Simulation summary

Crystal	Functional	Result
B for Si in plane 4 (site 3, with 4 Si as neighbours) at a contact of amorphous Ti0.50Si0.50 on Si, sample 6	r²SCAN (VASP, relaxed)	bulk-to-site segregation energy -0.28 eV; n-SBH change 0.687 eV; excess volume introduced by the dopant -11.3 Å^3
B replacing Ge at site 3 of an amorphous Ti₀.₅₀(Si,Ge)0.50 film in contact with Si₀.₅Ge₀.₅ (sample 13, coordination: 5 Ti, 1 Ge, 1 Si)	HSE06 (VASP, unrelaxed, k points: 2)	bulk-to-site segregation energy -0.57 eV; n-SBH change 0.086 eV
As-for-Si substitution in layer 1 of wide a-Ti₀.₅₀Si₀.₅₀/Si interface sample 4 (site 6, NN: 4 Ti + 3 Si)	HSE06 + SOC	bulk-to-site segregation energy -1.01 eV; n-SBH change 0.156 eV
Al for Si in plane 1 (site 5, with 2 Ti and 3 Si as neighbours) at a contact of amorphous Ti0.50Si0.50 on Si, wide sample 9	r²SCAN (VASP, unrelaxed)	bulk-to-site segregation energy -1.05 eV; n-SBH change 0.071 eV
phosphorus dopant replacing silicon at site 1 of atomic plane 3 (coordinated by 4 Si) at the interface between silicon and amorphous Ti₀.₃₃Si₀.₆₇, sample 3	r²SCAN (VASP, relaxed, k points: 4)	bulk-to-site segregation energy -0.47 eV; n-SBH change -0.670 eV; excess volume introduced by the dopant -2.54 Å^3
P dopant occupying Si site 1 in layer 2 of an amorphous Ni₀.₅₀(Si,Ge)0.50 contact to Si₀.₅Ge₀.₅ (3 Ge and 1 Si nearest neighbors, sample 4)	r²SCAN (VASP, relaxed, k points: 4)	bulk-to-site segregation energy -1.03 eV; n-SBH change -0.303 eV; excess volume introduced by the dopant 0.0106 Å^3
As dopant occupying Si site 2 in layer 2 of an amorphous Ti₀.₅₀(Si,Ge)0.50 contact to Si₀.₅Ge₀.₅ (2 Ge and 2 Si nearest neighbors, sample 12)	HSE06 + SOC	bulk-to-site segregation energy -0.82 eV; n-SBH change -0.660 eV
antimony dopant replacing germanium at site 3 of atomic plane 5 (coordinated by 2 Ge and 2 Si) at the interface between Si₀.₅Ge₀.₅ and amorphous Ti₀.₅₀(Si,Ge)0.50, sample 22	HSE06 + SOC	bulk-to-site segregation energy -0.42 eV; n-SBH change -0.935 eV
indium dopant replacing germanium at site 3 of atomic plane 3 (coordinated by 2 Ge and 2 Si) at the interface between Si₀.₅Ge₀.₅ and amorphous Ti₀.₅₀(Si,Ge)0.50, sample 10	HSE06 + SOC	bulk-to-site segregation energy -0.67 eV; n-SBH change 0.300 eV
Sn for Si in the film (site 10, with 5 Ti and 3 Si as neighbours) at a contact of amorphous Ti0.50Si0.50 on Si, wide sample 6	HSE06 + SOC	bulk-to-site segregation energy 0.39 eV; n-SBH change 0.004 eV
gallium dopant replacing silicon at site 1 of atomic plane 2 (coordinated by 4 Si) at the interface between silicon and amorphous Ti₀.₃₃Si₀.₆₇, sample 2	HSE06 + SOC	bulk-to-site segregation energy -0.44 eV; n-SBH change 0.124 eV
substitutional P at the Ge site with 5 Ti and 2 Si neighbours (site 6) in the amorphous layer of the a-Ti₀.₅₀(Si,Ge)0.50/Si₀.₅Ge₀.₅ contact (sample 6)	HSE06 (VASP, unrelaxed, k points: 2)	bulk-to-site segregation energy -1.16 eV; n-SBH change -0.053 eV
Ga dopant occupying Si site 1 in layer 5 of an amorphous Ti₀.₃₃(Si,Ge)0.67 contact to Si₀.₅Ge₀.₅ (1 Ge and 3 Si nearest neighbors, sample 4)	HSE06 (VASP, unrelaxed)	bulk-to-site segregation energy -0.44 eV; n-SBH change 1.104 eV
C for Si in the film (site 7, with 7 Ti and 2 Si as neighbours) at a contact of amorphous Ti0.62Si0.38 on Si, sample 1	r²SCAN (our DFT code, unrelaxed)	bulk-to-site segregation energy -0.26 eV; n-SBH change 0.015 eV
tin dopant replacing silicon at site 1 of atomic plane 2 (coordinated by 4 Si) at the interface between silicon and amorphous Co₀.₅₀Si₀.₅₀, sample 4	HSE06 + SOC	bulk-to-site segregation energy 0.01 eV; n-SBH change -0.01 eV
Sb_i in the a-Ti₀.₅₀Si₀.₅₀ layer of a contact to Si (site 2, coordination 3 Ti + 6 Si, wide sample #7)	r²SCAN (VASP, relaxed, k points: 3, spin orbit: False)	bulk-to-site segregation energy -0.51 eV; n-SBH change 0.043 eV; excess volume introduced by the dopant 20.9 Å^3
Se_i in the a-Hf₀.₅₀Si₀.₅₀ layer of a contact to Si (site 3, coordination 2 Hf + 5 Si, sample 4)	r²SCAN (VASP, relaxed, k points: 4, spin orbit: False)	bulk-to-site segregation energy -0.41 eV; n-SBH change -0.05 eV; excess volume introduced by the dopant 13.1 Å^3
selenium replacing silicon at site 2 (surrounded by 2 Ti and 3 Si) in atomic plane 2 of sample 14 of an amorphous Ti₀.₅₀Si₀.₅₀ contact on silicon	r²SCAN (VASP, relaxed, force limit: 0.01)	bulk-to-site segregation energy -2.02 eV; n-SBH change 0.237 eV; excess volume introduced by the dopant 14.4 Å^3
indium atom replacing silicon at film site 10, with 4 titanium and 3 silicon neighbours, in wide sample 10 of an amorphous Ti₀.₅₀Si₀.₅₀ contact to silicon	HSE06 + SOC	bulk-to-site segregation energy -1.71 eV; n-SBH change -0.021 eV
selenium dopant replacing germanium at site 3 of atomic plane 3 (coordinated by 3 Ge and 1 Si) at the interface between Si₀.₅Ge₀.₅ and amorphous Ti₀.₆₂(Si,Ge)0.38, sample 4	HSE06 + SOC	bulk-to-site segregation energy -1.37 eV; n-SBH change -0.373 eV
P for Si in plane 4 (site 2, with 4 Si as neighbours) at a contact of amorphous Co0.50Si0.50 on Si, sample 2	HSE06 + SOC	bulk-to-site segregation energy -0.71 eV; n-SBH change -1.05 eV
sulfur dopant replacing germanium at site 3 of atomic plane 3 (coordinated by 3 Ge and 1 Si) at the interface between Si₀.₅Ge₀.₅ and amorphous Ti₀.₆₂(Si,Ge)0.38, sample 4	HSE06 + SOC	bulk-to-site segregation energy -1.43 eV; n-SBH change -0.430 eV
Al substituting for Ge in the amorphous Ti₀.₅₀(Si,Ge)0.50 contact film on Si₀.₅Ge₀.₅ (site 17 with 5 Ti, 1 Ge and 3 Si neighbors, wide sample 3)	r²SCAN (our DFT code, on VASP's structure, k points: 3)	bulk-to-site segregation energy -0.49 eV; n-SBH change 0.003 eV
S for Si in plane 1 (site 2, with 2 Ti and 3 Si as neighbours) at a contact of amorphous Ti0.50Si0.50 on Si, sample 13	r²SCAN (VASP, unrelaxed)	bulk-to-site segregation energy -1.14 eV; n-SBH change -0.196 eV